Al (space group Fm-3m), in biaxial tension in (100), equal strains in the plane, free along its normal / DFT-PBEsol / mean in-plane true stress σ_∥ (biaxial ε = 0.8%) 0.86 GPa / mean in-plane true stress σ_∥ (biaxial ε = 2%) 2.02 GPa / mean in-plane true stress σ_∥ (biaxial ε = 4%) 3.63 GPa / mean in-plane true stress σ_∥ (biaxial ε = 6%) 5.06 GPa / mean in-plane true stress σ_∥ (biaxial ε = 8%) 6.23 GPa / mean in-plane true stress σ_∥ (biaxial ε = 9%) 6.37 GPa
cubic indium phosphide (InP) (space group F-43m, no. 216), stretched equally in all directions within (111), thickness unconstrained / DFT-r2SCAN / mean in-plane true stress σ_∥ (biaxial ε = 24%) 11.9 GPa / mean in-plane true stress σ_∥ (biaxial ε = 26%) 11.6 GPa
Ga2O3 (space group C2/m), β-gallia-type structure, axes b < c < a, β = 104°, in biaxial tension in (001), equal strains in the plane, free along its normal / RPBE (remark: past the first instability in r2SCAN) / mean in-plane true stress σ_∥ (biaxial ε = 6%) 15.8 GPa / mean in-plane true stress σ_∥ (biaxial ε = 8%) 19.2 GPa / mean in-plane true stress σ_∥ (biaxial ε = 8.4%) 19.4 GPa / mean in-plane true stress σ_∥ (biaxial ε = 9%) 19.1 GPa / mean in-plane true stress σ_∥ (biaxial ε = 10%) 17.8 GPa
cubic germanium (Ge) (space group Fd-3m, no. 227), stretched equally in all directions within (110), thickness unconstrained / DFT-PBEsol / mean in-plane true stress σ_∥ (biaxial ε = 0.8%) 1.21 GPa / mean in-plane true stress σ_∥ (biaxial ε = 2%) 2.88 GPa / mean in-plane true stress σ_∥ (biaxial ε = 4%) 5.31 GPa / mean in-plane true stress σ_∥ (biaxial ε = 6%) 7.26 GPa / mean in-plane true stress σ_∥ (biaxial ε = 8%) 8.75 GPa / mean in-plane true stress σ_∥ (biaxial ε = 10%) 9.93 GPa
W (space group Im-3m), in biaxial tension in (111), equal strains in the plane, free along its normal / RPBE / mean in-plane true stress σ_∥ (biaxial ε = 0.8%) 4.06 GPa / mean in-plane true stress σ_∥ (biaxial ε = 2%) 9.84 GPa / mean in-plane true stress σ_∥ (biaxial ε = 4%) 18.6 GPa / mean in-plane true stress σ_∥ (biaxial ε = 6%) 26.3 GPa / mean in-plane true stress σ_∥ (biaxial ε = 8%) 32.7 GPa / mean in-plane true stress σ_∥ (biaxial ε = 10%) 37.8 GPa
cubic silicon (Si) (space group Fd-3m, no. 227), stretched equally in all directions within (111), thickness unconstrained / DFT-PBEsol / mean in-plane true stress σ_∥ (biaxial ε = 0.8%) 1.68 GPa / mean in-plane true stress σ_∥ (biaxial ε = 2%) 4.05 GPa / mean in-plane true stress σ_∥ (biaxial ε = 4%) 7.54 GPa / mean in-plane true stress σ_∥ (biaxial ε = 6%) 10.5 GPa / mean in-plane true stress σ_∥ (biaxial ε = 8%) 12.8 GPa / mean in-plane true stress σ_∥ (biaxial ε = 10%) 14.6 GPa
cubic cobalt disilicide (CoSi2) (space group Fm-3m, no. 225), cubic fluorite phase, isotropic in-plane tensile strain in (100), stress-free along the normal / DFT-r2SCAN / mean in-plane true stress σ_∥ (biaxial ε = 12%) 24.7 GPa
orthorhombic nickel monosilicide (NiSi) (space group Pnma, no. 62), MnP-type phase, lattice parameters b < a < c, strained equibiaxially in tension parallel to (010), stress-free along the normal / DFT-PBEsol (remark: not well converged with the k-mesh, so an early peak may not be real) / mean in-plane true stress σ_∥ (biaxial ε = 0.8%) 0.97 GPa / mean in-plane true stress σ_∥ (biaxial ε = 2%) 2.24 GPa / mean in-plane true stress σ_∥ (biaxial ε = 2.5%) 2.76 GPa / mean in-plane true stress σ_∥ (biaxial ε = 2.8%) 2.78 GPa
cubic carbon (C) (space group Fd-3m, no. 227), stretched equally in all directions within (111), thickness unconstrained / DFT-PBEsol / mean in-plane true stress σ_∥ (biaxial ε = 24%) 97.4 GPa / mean in-plane true stress σ_∥ (biaxial ε = 26%) 95.4 GPa
cubic iridium (Ir) (space group Fm-3m, no. 225), stretched equally in all directions within (110), thickness unconstrained / DFT-r2SCAN / mean in-plane true stress σ_∥ (biaxial ε = 0.8%) 6.25 GPa / mean in-plane true stress σ_∥ (biaxial ε = 2%) 14.8 GPa / mean in-plane true stress σ_∥ (biaxial ε = 4%) 26.7 GPa / mean in-plane true stress σ_∥ (biaxial ε = 6%) 35.9 GPa
Si3N4 (space group P63/m), β-Si3N4-type structure, in biaxial tension in (10-10), equal strains in the plane, free along its normal / DFT-PBEsol / mean in-plane true stress σ_∥ (biaxial ε = 0.8%) 3.68 GPa / mean in-plane true stress σ_∥ (biaxial ε = 2%) 8.91 GPa / mean in-plane true stress σ_∥ (biaxial ε = 4%) 16.8 GPa / mean in-plane true stress σ_∥ (biaxial ε = 6%) 23.8 GPa / mean in-plane true stress σ_∥ (biaxial ε = 8%) 29.8 GPa / mean in-plane true stress σ_∥ (biaxial ε = 10%) 34.8 GPa
cubic ruthenium aluminide (RuAl) (space group Pm-3m, no. 221), stretched equally in all directions within (111), thickness unconstrained / DFT-PBEsol / mean in-plane true stress σ_∥ (biaxial ε = 0.8%) 3.47 GPa / mean in-plane true stress σ_∥ (biaxial ε = 2%) 8.34 GPa / mean in-plane true stress σ_∥ (biaxial ε = 4%) 15.5 GPa / mean in-plane true stress σ_∥ (biaxial ε = 6%) 21.5 GPa / mean in-plane true stress σ_∥ (biaxial ε = 8%) 26.3 GPa